Crystal; Space group; System; Functional; Remark; Result
In1 Pt1 Zn1; Imma; -1.2% uniaxial strain along [001]; LDA (VWN); -; N(E) within ~0.2 eV of EF 0.332 states/eV per atom
In2AgZn; Fm-3m; -; DFT-r2SCAN; -; "N(E) within ~0.2 eV of EF 0.390 states/eV per atom; Fermi-surface average of vF 14.45 10⁵ m/s; C11 44.13 GPa; C12 61.71 GPa; C44 -1.96 GPa"
Ga1 In1 Te3; R32; -; DFT-PBEsol; doubtful; N(E) within ~0.2 eV of EF 0.088 states/eV per atom
Al1 Ga1 N1 P1; Pmm2; +1% biaxial strain in the (001) plane, other dimensions held; DFT-PBEsol; doubtful; N(E) within ~0.2 eV of EF 0.034 states/eV per atom